Computed values

Task: estimate the PBEsol result for W replacing Mo at a ⟨100⟩ dislocation of edge character in Mo (Im-3m) (slip vector ⟨100⟩ on (011), line sense along ⟨011⟩, one defect per 8.9 Å of dislocation length).
Answer: nearest-neighbor distance of W in the bulk 2.71 Å and net charge on the tungsten atom from Löwdin population analysis, in the bulk 0.13 e

Task: estimate the PBEsol result for W_Ta at the 1/2⟨111⟩ edge dislocation in Ta (Im-3m) (b = 1/2⟨111⟩, line direction ⟨112⟩, slip plane (110), defect spacing of 8.0 Å along the line).
Answer: nearest-neighbor distance of W in the bulk 2.8 Å and net charge on the tungsten atom from Löwdin population analysis, in the bulk 0.12 e

Q: What does r2SCAN give for W substituting for Al at the (111) superlattice intrinsic stacking fault (SISF) in Al3Sc (Pm-3m) (1/3[-1-12] translation across the fault plane)?
A: The shortest interatomic distance from W at the site adjacent to the fault plane (closest site) is 2.75 Å, the Bader charge of W far from the fault is -2.06 e, the W nearest-neighbour distance far from the fault plane is 2.792 Å and the V_rel (far from the fault) is 2.0 Å³.

Q: What does PBEsol give for W on Pd's site at the 1/2⟨110⟩ edge dislocation in Pd (Fm-3m) (Burgers vector 1/2⟨110⟩, line along ⟨112⟩, glide plane (111), one defect per 9.5 Å of line)?
A: The W nearest-neighbour distance at the dislocation core is 2.65 Å, the Löwdin Q(W), core site is 0.35 e, the distance r from the core center, most stable site is 5.3 Å and the excess Voronoi volume of the lowest-energy site, evaluated in the undecorated dislocation core is 3.0 %.